First-principles data

compound	space group	system	theory	theoretical minimum vertical band gap [eV]	measured
SnGeSi₂O₈	Cmmm, orthorhombic	+1.6% biaxial strain in the (001) plane	HSE03	3.544	-
HfZrS2Se2	-	sheet, +1.5% biaxial strain in its plane	PBE	0.927	-
Zn₂SeTe	R3m, rhombohedral	-	HSE03	1.383	ZnSe0.5Te0.5 (alloy, F-43m): band gap 2.12 eV
InMn₂NaTe₄	I4̄2m, tetragonal	+3% uniaxial strain along [110]	r2SCAN	2.072	-
hexagonal WO3	P6/mmm	-	WC	1.392	WO3 (P21/c): smallest direct gap 3.5 eV (direct optical gap, photoelectrochemical)
Bi₂Ca₂Sr₂O	Imm2, orthorhombic	-	PBE	0.852	-
Bi₂Sb₂Se₃Te₃	Cm, monoclinic	at 1.5 GPa	r2SCAN+D4	0.300	-
SnSi₅C₆	P3m1, trigonal	-1.2% biaxial strain in the (10-10) plane	HSE03	3.120	-
HZO (HfZrO₄)	P4̄m2, tetragonal	-	HSE06	6.061	-
silver nitrate (AgNO₃)	R3c, rhombohedral	+2% uniaxial strain along [0001], other dimensions held	PBEsol	1.682	-
Mg₃NF₃	Pm3̄m, cubic	-	HSE06@PBE	5.204	-
titanium dioxide (TiO₂)	I4₁/amd, tetragonal	on the lattice of HfO2	HSE06	3.295	unstrained TiO2 (anatase, I41/amd): smallest direct gap 3.5 eV
Sc₂Ge₂S₅	-	nanosheet	WC	0.946	-
PdTiSi	F4̄3m, cubic	-	PBE+SOC	1.470	-
10H-silicon carbide	P3m1, trigonal	+1.2% uniaxial strain along [1-100]	r2SCAN	3.504	unstrained SiC (3C, F-43m): smallest direct gap 6.0 eV (298 K)
indium germanate (In₂Ge₂O₇)	Fd3̄m, cubic	+1.2% uniaxial strain along [111]	HSE06@PBE	2.698	unstrained In2Ge2O7 (C2/m): band gap 4.43 eV